Calculations on orthorhombic molybdenum copper sulfide (MoCu3S4) (space group Ima2) with SevenNet-0 (machine-learned potential) (remark: doubtful: it relaxed to a cell whose proportions differ from the given one's by over 8%) yield a formation energy of -0.29 eV per atom.
With HSE06 hybrid DFT, we obtain for orthorhombic Bi2SeO6 (space group Ccce) an onset of strong absorption (10 per μm) of 4.553 eV, a reflectance at 589 nm of 16.41 %, a refractive index at 589 nm of 2.361, an extinction coefficient at 589 nm of 0.000, a refractive index at 193 nm of 2.429 and an extinction coefficient at 193 nm of 1.567.
Calculations on O1-NiO2 with DD-r²SCANH yield a calculated smallest direct gap of 2.538 eV.
Calculations on monoclinic tungsten tin sulfide (WSnS4) (space group Cm) (with the lattice vectors of WSnSe4) with rVV10 yield a density of states within about 0.2 eV of the Fermi level of 0.382 states/eV per atom.
Calculations on trigonal MgCd2SSe2 (space group P3m1) with PET-OMat-S (machine-learned potential) yield a volume of 21.8 Å³ per atom.
Calculations on orthorhombic C8O4Te2 (space group Pnnm) ((001) biaxial strain, ε = +2%) with vdW-DF3-opt1 yield a calculated band gap of 0.92 eV.
Calculations on IrNi (space group I41/amd) with HISS yield a lowest optical phonon at the zone centre (negative if imaginary) of 145.1 cm⁻¹.
With PET-MAD-S 1.6 (machine-learned potential), we obtain for Sn6Ge5Si (space group P3m1) a volume of 28.9 Å³ per atom.